crystal & space group & system & theory & remark & result \\
\hline
TiSi2 & Cmcm & vacancy-mediated molybdenum diffusion, replacing titanium, paired with a titanium vacancy, axes a < c < b, rich limits from the pure elements or spontaneous vacancy formation, competing compounds not considered & optB86b-vdW on r2SCAN geometries & the same calculation in r2SCAN missed its lab check; diffusion in real samples may be far faster & activation energy of diffusion with equilibrium vacancies (Ti-rich) 7.73 eV; activation energy of diffusion with equilibrium vacancies (Si-rich) 6.03 eV \\
amorphous oxide of Ga and Zn in the atomic ratio 1:1 & - & 90 O atoms, defect-free, melt-quenched sample 5 & HSE06 on r2SCAN geometries & such values missed their lab check; a learned potential made the glass & mean size of the quadrupole coupling C_Q of ¹⁷O (over all) 4.51 MHz; mean size of the quadrupole coupling C_Q of ¹⁷O (over the 63 bonded to 3 metals) 5.10 MHz; mean size of the quadrupole coupling C_Q of ¹⁷O (over the 27 bonded to 4 metals) 3.12 MHz \\
Re ad-cluster of 2 atoms on a freestanding MoS2 sheet one layer thick, lacking one in 16 of its top S atoms & - & lowest-energy structure found, unreacted with the surface & HSE06+D3(BJ)//r2SCAN+rVV10 & the same calculation in r2SCAN+rVV10 missed its lab check; each separated part has a vacancy of its own; rests on an intact structure that is metastable against reacting with the surface; the flat form isn't level & binding energy per atom against isolated adatoms (positive if bound) -0.63 eV; energy to detach one atom as an isolated adatom -1.26 eV \\
gaseous SbH(tBu)2 & - & name: bis(tert-butyl)hydridoantimony & ωB97M-V without VV10//ωB97X-D3(BJ) & - & dipole moment 0.93 D \\